the RPA on the volume (on r2SCAN's orbitals) gives Ge1 K3 Ni3 O17 Ta3 (space group #156) a V0 (RPA) of 10.99 Å³ per atom. the RPA on the volume (on r2SCAN's orbitals) predicts that H6 Sr1 Th2 (space group #129) has a V0 (RPA) of 13.73 Å³ per atom.